Computed values

amorphous ternary oxide containing indium and zinc in a mole ratio of 1 to 2, O atom (neighbours Zn at 1.96 Å (which has 4 O), In at 2.06 Å (5 O), In at 2.09 Å (6 O); 2.58 Å from the defect) at an O vacancy with two H 4.3 Å away (charge 0; as two H on metals; the missing O was bonded to 4 In; the metals nearest to the vacant site are In at 2.2 Å, In at 2.7 Å, In at 2.7 Å, In at 2.9 Å and Zn at 3.0 Å)
functional: HSE06 on r²SCAN geometries
remark: such values missed their lab check; a learned potential made the glass; includes a lasting rearrangement of the glass; the sign means little, as η is near 1
¹⁷O quadrupolar coupling constant C_Q: -3.70 MHz
η$_{Q}$: 0.99

gallium dangling bond back-bonded to three nitrogen atoms near the interface of SiO$_{2}$ on polar Al$_{0.25}$Ga$_{0.75}$N faces, 0.6 Å into the Al0.25Ga0.75N from interface 1, the metal face, (0001), of Al0.25Ga0.75N against SiO2, total charge 0, reaction: among the atoms of Ga• + H2O, a step that breaks Ga-O and O-H and forms Al-O, Ga-H, Ga-O and Ga-O
functional: LC-ωPBE + transition-state theory with a kT/h prefactor
remark: one path at one site in one model; a more direct path may be much lower; an end point may not be fully relaxed; may include a change elsewhere in the stack; more than one step, with one saddle converged; the reactants have a lower arrangement; no saddle lies above both ends; not checked against measurements
base-10 logarithm of the zero-point-corrected forward rate in s⁻¹ at 125 °C: -8.9
base-10 logarithm of the zero-point-corrected forward rate in s⁻¹ at 400 °C: 0.3

amorphous In-Ga-Zn oxide (In:Ga:Zn = 1:4:1), In atom (bonded to 5 O; to 6 O without the defect; 2.52 Å from the defect) at an O vacancy holding one H (charge +1; as H on metal; the missing O was bonded to 1 In and 2 Ga; nearest metals Ga at 2.1 Å, In at 2.5 Å, Ga at 2.6 Å, Ga at 3.2 Å and Ga at 3.4 Å)
functional: HSE06 on r²SCAN geometries
remark: such values missed their lab check, which had only other elements; a learned potential made the glass
QCC C_Q for In-115: 297 MHz

clean Cu(111), C atom (in CH3; bonded to 3 H, and to 3 Cu of the surface) of the adsorbed product of the step InMe3 → InMe2* + Me*, surface coverage 1.14 nm⁻²
functional: r²SCAN ΔSCF on r²SCAN+rVV10 geometries
remark: not checked against measurements; the product may have lower forms
ΔBE(C 1s) vs. C bonded to 3 H and In in InMe3(g) (adsorbate-free surface work function added): -0.91 eV
initial-state part of the C 1s shift (relative to C bonded to 3 H and In in gaseous InMe3, after adding the adsorbate-free surface's work function): 1.89 eV
final-state (screening) part of the C 1s shift (relative to C bonded to 3 H and In in gaseous InMe3, after adding the adsorbate-free surface's work function): -2.80 eV